{"compound": "CaNaTeI", "space_group": "R3m", "method": "DFT (PBEsol)", "formation enthalpy [eV per atom]": -1.46}